With r2SCAN, we obtain for ZnKP (space group P6_3/mmc) a mass density of 3.10 g/cc, an energy above the convex hull of competing phases of -106 meV atom⁻¹ and an E_coh of 2.50 eV atom⁻¹.
With r2SCAN, we obtain for the (112) surface of ZrTaSb (space group Pnma) a workfunction of 3.98 eV.
Calculations on Ca4GaSi3 (space group Pmm2) with r2SCAN yield a cell volume per atom of 24.4 Å3/atom.
Calculations on cubic perovskite RbZnF3 (space group Pm-3m) with r2SCAN yield a theoretical E_gap of 4.66 eV.
Calculations on BaCu2SnSe4 (space group Ama2) with HSE06 yield an assured DOS mass m_d* for holes from HSE06 of 0.96 m_0.
Calculations on rock-salt stannous telluride (space group Fm-3m) with r2SCAN yield a formation enthalpy of -0.26 eV atom⁻¹. As measured, it has a formation enthalpy of -61.2 kJ/mol (NaCl structure (B1), 298 K).
With r²SCAN+rVV10, we obtain for the (116) surface plane of Ga2CuAsTe2 (space group I-4m2) a γ_surf of 0.59 J m-2.
With HSE06, we obtain for Zr3Te4S2 (space group C2/m) a theoretical E_gap of 0.00 eV.